compound  case  theory  remark  initial-state shift in the 2p binding energy of one silicon atom caused by the defect centered 1.5 Å away [eV]  initial-state shift in the 1s binding energy of one oxygen atom caused by the defect centered 2.4 Å away [eV]  initial-state shift in the 1s binding energy of one oxygen atom caused by the defect centered 2.5 Å away [eV]  initial-state shift in the 1s binding energy of one oxygen atom caused by the defect centered 2.6 Å away [eV]  initial-state shift in the 1s binding energy of one oxygen atom caused by the defect centered 2.7 Å away [eV]  initial-state shift in the 1s binding energy of one oxygen atom caused by the defect centered 3.0 Å away [eV]
SiO2 on Si(001) under 1.5% biaxial tension  interstitial H (charge +1; 0.4 Å into the amorphous SiO2 from the interface; nearest its centre are H at 0.0 Å, Si at 1.5 Å and O at 2.4 Å) in a stack  PBEsol on HSE06 geometries  atoms' shifts narrowly missed their lab check; one small model of the interface; includes a wider rearrangement of the stack  0.60  0.69  0.64  2.39  0.46  0.40